Relaxed structures from a DFT study of these cases:
- bulk polar (Pca21) Hf0.5Zr0.5O2; ordered alloy, stress-free
- bulk CsCl-type RuAl; stress-free
- a shorted capacitor of polar (Pca21) Hf0.5Zr0.5O2 (001) between RuAl(110) electrodes; 8 cation planes thick, ordered alloy, CsCl-type RuAl strained to fit the film, abrupt single-domain model

They can include metastable forms, forms that only their symmetry keeps from distorting, and reference structures, such as a clean host or a free molecule. Many lattices were held, and may come from another functional. Learned potentials proposed many of the starting structures, and made any amorphous part.

A periodic stack of film and electrode (30 Al, 24 Hf, 3 N, 96 O, 30 Ru and 24 Zr atoms), relaxed in r2SCAN+rVV10 with its third lattice vector free:
207
Lattice="5.2453 0 0 0.0046 15.1053 0 -1.9463 4.1115 31.2133" pbc="T T T"
Zr 2.452 12.613 0
Hf 5.005 15.015 0.122
O 0.769 1.591 0.708
O 3.518 6.038 0.702
O 0.825 6.641 0.675
O 3.405 10.985 0.662
O 0.751 11.629 0.745
O 3.366 0.959 0.769
O 1.439 4.028 1.144
O 4.079 3.56 1.165
O 4.061 8.649 1.216
O 1.371 14.038 1.166
O 1.401 9.014 1.271
O 4.011 13.592 1.29
Zr 2.847 4.982 2.44
Hf 0.194 2.605 2.455
Hf 0.203 7.635 2.482
Zr 2.814 9.989 2.514
Hf 0.181 12.656 2.524
Zr 2.781 15.026 2.524
O 4.57 0.914 3.209
O 1.927 1.618 3.215
O 4.59 5.963 3.229
O 1.956 6.663 3.192
O 1.954 11.694 3.212
O 4.571 10.989 3.252
O 3.875 3.593 3.717
O 1.238 3.98 3.713
O 3.881 8.618 3.758
O 1.233 9.002 3.778
O 3.868 13.663 3.785
O 1.223 14.037 3.75
Zr 2.48 2.611 5.007
Hf -0.135 4.937 5.002
Zr 2.482 7.626 5.034
Hf -0.141 9.963 5.044
Zr 2.487 12.662 5.048
Hf -0.15 15.02 5.028
O 3.335 0.887 5.707
O 0.711 1.606 5.733
O 3.352 5.92 5.713
O 3.347 10.953 5.744
O 0.722 6.629 5.754
O 0.715 11.663 5.757
O 4.058 3.575 6.267
O 1.414 3.972 6.265
O 4.057 8.603 6.306
O 1.416 9.001 6.309
O 4.059 13.645 6.303
O 1.412 14.037 6.288
Hf 0.187 2.607 7.535
Zr 2.809 4.958 7.542
Hf 0.202 7.643 7.564
Zr 2.818 9.986 7.579
Hf 0.194 12.677 7.562
Zr 2.814 15.027 7.555
O 1.953 1.642 8.217
O 4.579 5.951 8.262
O 1.956 6.671 8.26
O 4.583 10.986 8.3
O 1.955 11.7 8.259
O 4.586 16.011 8.25
O 3.875 3.584 8.799
O 1.232 3.982 8.796
O 3.89 8.618 8.847
O 1.244 9.014 8.849
O 3.884 13.65 8.826
O 1.24 14.047 8.827
Zr 2.467 2.594 10.065
Hf -0.15 4.94 10.061
Zr 2.482 7.643 10.108
Hf -0.138 9.974 10.11
Zr 2.485 12.68 10.096
Hf -0.156 15.009 10.081
O 0.676 1.627 10.732
O 3.31 15.967 10.728
O 3.337 5.916 10.754
O 0.704 6.64 10.812
O 3.348 10.96 10.809
O 0.728 11.672 10.818
O 4.037 3.575 11.324
O 1.388 3.975 11.321
O 4.062 8.609 11.392
O 1.419 9.012 11.391
O 4.046 13.636 11.364
O 1.405 14.046 11.358
Hf 0.174 2.589 12.576
Zr 2.795 4.934 12.574
Hf 0.215 7.625 12.628
Zr 2.841 10.014 12.645
Hf 0.211 12.696 12.611
Zr 2.815 15.052 12.623
O -0.637 15.96 13.212
O 1.964 16.794 13.17
O -0.684 5.936 13.329
O 1.996 6.689 13.277
O -0.605 10.965 13.338
O 1.966 11.719 13.363
O 3.845 3.549 13.848
O 1.227 3.991 13.862
O 3.957 8.6 13.943
O 1.312 9.035 13.937
O 3.92 13.624 13.908
O 1.236 14.079 13.901
Zr 2.361 2.573 15.145
Hf -0.233 4.812 15.102
Zr 2.465 7.623 15.155
Hf -0.142 9.945 15.155
Zr 2.468 12.831 15.163
Hf -0.243 15.043 15.173
O 3.155 15.898 15.565
O 0.526 16.818 15.638
O 0.876 6.462 15.716
O 3.571 11.152 15.788
O 3.631 6.151 16.045
O 1.048 11.449 16.102
O 3.791 3.592 16.374
O 1.23 14.013 16.427
O 1.2 4 16.47
O 1.226 8.816 16.509
O 3.847 8.779 16.491
O 3.916 13.719 16.543
Hf -0.15 7.292 17.328
Zr 2.556 10.253 17.409
Hf -0.012 2.64 17.632
Hf 0.077 12.587 17.656
Zr 2.595 15.035 17.817
Zr 2.592 4.863 17.853
O -0.867 16.008 18.133
O 1.774 16.845 18.114
O 3.495 11.829 18.327
O 3.648 6.502 18.53
O 0.955 10.854 18.593
N 0.98 6.081 18.77
N -1.151 3.759 19.016
O -0.196 8.51 19.026
N 0.933 13.817 19.063
Ru 0.663 4.34 20.011
Al 0.937 9.55 19.985
Al -0.301 6.861 20.111
Ru 2.307 6.886 20.15
Al 1.646 17.013 20.07
Al 3.431 12.001 20.152
Ru -1.034 17.015 20.169
Al -0.325 14.588 20.261
Ru 3.45 9.203 20.403
Ru 0.774 12.151 20.395
Ru 2.416 14.421 20.398
Al 3.209 4.366 20.523
Ru 2.376 10.646 22.08
Ru 0.56 8.17 22.184
Ru 2.328 3.091 22.295
Al -0.264 3.167 22.322
Ru -1.129 5.697 22.28
Al 1.446 5.666 22.288
Al -0.25 10.671 22.321
Ru -1.103 13.216 22.273
Ru 0.664 15.79 22.26
Al 3.325 15.794 22.38
Al 3.174 8.057 22.497
Al 1.493 13.252 22.491
Al 3.231 4.392 24.33
Al 1.467 9.455 24.318
Ru 0.613 4.412 24.357
Ru 2.308 6.879 24.402
Al -0.28 6.967 24.351
Ru -1.161 9.468 24.377
Ru 0.56 11.941 24.395
Al 3.186 11.933 24.374
Al -0.238 14.503 24.393
Ru 2.395 14.489 24.408
Ru -1.102 17.013 24.415
Al 1.5 16.969 24.408
Ru -1.148 5.666 26.379
Ru 0.604 8.203 26.432
Al 3.2 8.158 26.398
Al 1.47 13.198 26.38
Al -0.196 18.284 26.442
Ru 2.412 18.251 26.433
Al 1.463 5.653 26.464
Al -0.314 10.709 26.47
Ru 2.286 10.677 26.491
Ru -1.176 13.194 26.497
Ru 0.664 15.734 26.505
Al 3.288 15.736 26.477
Al 3.15 4.566 28.305
Al -0.213 6.819 28.299
Ru -1.29 9.384 28.483
Al 3.273 11.79 28.497
Ru 0.584 12.059 28.515
Al -0.446 14.512 28.538
Ru 2.207 14.494 28.49
Ru -0.887 16.965 28.536
Al 1.739 17.022 28.5
Ru 0.611 4.347 28.565
Ru 2.365 7.019 28.555
Al 1.306 9.505 28.561
O -1.136 18.896 29.652
O -1.031 7.555 29.808
O 2.28 12.654 29.798
O 1.481 8.321 30.01
O -0.366 13.377 30.016
O 1.618 18.124 30.041
Zr 0.574 6.738 31.147
Hf 3.216 9.068 31.115
Zr 0.559 11.79 31.206
Hf 3.195 14.075 31.184

A periodic stack of film and electrode (30 Al, 24 Hf, 3 N, 96 O, 30 Ru and 24 Zr atoms), relaxed in r2SCAN+rVV10 with its third lattice vector free:
207
Lattice="5.2453 0 0 0.0046 15.1053 0 -0.4476 -3.5621 31.1072" pbc="T T T"
Hf 5.118 9.962 0.011
Zr 2.544 7.551 0.077
Zr 2.568 12.683 0.065
O 0.758 11.692 0.609
O 3.396 0.993 0.671
O 0.784 1.624 0.675
O 0.818 6.588 0.801
O 3.449 11.024 0.753
O 3.489 6.006 0.876
O 1.436 9.036 1.147
O 1.402 14.087 1.145
O 4.08 3.568 1.189
O 1.456 4.009 1.18
O 4.073 13.664 1.238
O 4.096 8.614 1.262
Zr 2.815 -0.021 2.468
Hf 0.214 2.617 2.455
Zr 2.841 4.945 2.529
Hf 0.208 7.593 2.519
Zr 2.843 9.982 2.515
Hf 0.2 12.673 2.481
O 1.973 11.718 3.132
O 4.593 0.932 3.191
O 1.95 1.637 3.211
O 1.97 6.652 3.25
O 4.602 10.994 3.225
O 4.589 5.964 3.317
O 1.251 9.011 3.735
O 3.887 13.678 3.731
O 1.243 14.05 3.709
O 3.902 3.574 3.762
O 1.244 3.974 3.759
O 3.893 8.624 3.777
Hf 5.119 -0.087 5.001
Zr 2.492 2.605 5.04
Hf 5.121 9.965 5.029
Zr 2.51 12.672 5.002
Hf 5.122 4.93 5.06
Zr 2.506 7.62 5.051
O 3.363 0.89 5.701
O 3.355 10.948 5.69
O 0.733 11.678 5.698
O 0.736 1.596 5.761
O 3.367 5.915 5.766
O 0.74 6.623 5.778
O 1.439 14.041 6.246
O 4.068 3.562 6.317
O 1.432 3.965 6.316
O 4.078 8.603 6.304
O 1.428 9.002 6.286
O 4.08 13.647 6.262
Zr 2.823 -0.078 7.539
Hf 0.214 12.671 7.52
Hf 0.217 2.612 7.573
Zr 2.837 4.952 7.593
Hf 0.212 7.635 7.571
Zr 2.837 9.98 7.557
O 4.611 10.966 8.229
O 1.986 11.713 8.186
O 4.594 0.918 8.256
O 1.964 1.627 8.283
O 4.603 5.938 8.299
O 1.973 6.664 8.265
O 3.903 8.603 8.83
O 1.263 9.012 8.824
O 3.904 13.655 8.787
O 1.257 14.049 8.768
O 3.906 3.574 8.861
O 1.258 3.976 8.866
Hf -0.112 -0.092 10.048
Zr 2.508 12.651 10.046
Zr 2.491 2.621 10.125
Hf -0.136 4.941 10.124
Zr 2.487 7.635 10.109
Hf -0.141 9.962 10.078
O 3.331 10.919 10.71
O 0.695 11.702 10.688
O 3.38 0.903 10.753
O 3.34 5.899 10.794
O 0.71 6.653 10.792
O 0.746 1.585 10.871
O 1.436 -1.064 11.268
O 4.081 13.666 11.31
O 4.069 3.566 11.416
O 1.418 3.984 11.419
O 4.045 8.59 11.364
O 1.403 9.017 11.36
Zr 2.798 -0.055 12.542
Hf 0.205 12.64 12.528
Hf 0.206 7.656 12.624
Zr 2.843 9.973 12.629
Hf 0.241 2.626 12.669
Zr 2.849 4.974 12.669
O 2.018 11.764 13.094
O 4.634 10.916 13.186
O 2.012 1.668 13.338
O 4.639 5.908 13.319
O 1.989 6.708 13.256
O 4.555 0.96 13.4
O 1.238 -1.032 13.748
O 3.873 -1.436 13.822
O 3.932 8.572 13.909
O 1.251 9.035 13.906
O 3.953 3.564 13.979
O 1.3 4 14.006
Zr 2.458 12.628 15.016
Hf -0.152 -0.191 15.054
Zr 2.511 2.687 15.218
Hf -0.2 4.978 15.222
Zr 2.45 7.673 15.153
Hf -0.184 9.969 15.171
O 3.179 10.81 15.478
O 0.576 11.797 15.467
O 3.288 5.924 15.738
O 1.023 1.385 15.783
O 0.712 6.648 15.821
O 1.359 -1.118 16.193
O 3.779 1.137 16.268
O 3.957 -1.433 16.373
O 3.899 8.549 16.477
O 1.314 9.041 16.457
O 3.926 3.669 16.593
O 1.247 3.888 16.567
Hf 0.034 2.316 17.361
Zr 2.799 10.148 17.545
Hf 0.208 12.637 17.459
Zr 2.596 -0.124 17.571
Hf 0.118 7.68 17.605
O 4.791 10.691 17.645
O 2.147 12.054 17.714
Zr 2.648 5.04 17.793
O 1.884 1.752 18.282
O 4.64 5.782 18.268
O 1.93 6.942 18.309
O 0.627 -0.619 18.465
Ru 0.33 9.588 19.725
Ru 3.977 -0.508 19.768
Al 2.985 1.893 19.818
Al 4.925 4.585 19.847
Ru 0.296 2.167 19.929
Ru 3.844 6.991 19.905
Ru 2.165 11.936 19.867
Al 1.384 -0.7 20.133
Al 1.291 7.141 20.101
Ru 2.286 4.434 20.186
Al 4.768 12.067 20.236
Al 2.979 9.515 20.252
Ru 3.818 3.243 21.934
Al 3.073 -1.746 21.994
Ru 2.161 0.747 21.974
Al 4.775 0.747 22.003
Ru 0.371 5.79 21.969
Al 4.741 8.303 22.006
Al 1.217 10.768 22.008
Ru 0.46 -1.784 22.135
Al 1.158 3.214 22.138
Al 3.007 5.858 22.125
Ru 2.103 8.282 22.105
Ru 3.851 10.837 22.135
Al 4.703 4.491 23.997
Al 1.335 -0.456 24.138
Ru 3.934 -0.509 24.084
Ru 0.375 1.983 24.133
Al 3.029 2.017 24.119
Ru 2.088 4.519 24.12
Al 1.174 6.995 24.146
Ru 3.844 7.023 24.132
Ru 0.369 9.568 24.096
Al 2.994 9.563 24.143
Ru 2.153 12.077 24.094
Al 4.757 12.071 24.172
Al 1.428 3.119 26.131
Al 2.801 5.857 26.136
Al 4.735 8.309 26.08
Al 1.277 10.862 26.145
Ru 0.444 -1.789 26.178
Al 3.063 -1.761 26.161
Al 4.813 0.668 26.155
Ru 2.101 8.353 26.17
Ru 2.224 0.741 26.256
Ru 4.021 3.402 26.347
Ru 0.156 5.533 26.262
Ru 3.876 10.816 26.253
Al 4.714 -2.902 28.136
Al 1.354 -0.621 28.104
Ru 3.991 7.106 28.076
Ru 0.336 1.894 28.24
Ru 1.834 4.666 28.173
Al 1.23 7.107 28.211
Ru 0.383 9.6 28.179
Al 3.051 9.515 28.256
Ru 2.109 -3.078 28.368
Ru 3.975 -0.525 28.351
Al 2.975 1.936 28.488
Al 4.387 4.473 28.704
O 2.152 8.201 29.332
O 1.729 2.924 29.393
N 0.356 5.792 29.352
N 0.555 11.247 29.384
N 0.405 0.097 29.555
O 4.271 2.87 29.582
O 3.028 0.656 29.882
O 3.128 5.224 29.873
O 3.187 10.446 29.854
Zr 2.045 -0.886 30.987
Hf 4.692 1.37 31.047
Hf 4.644 11.491 31.104
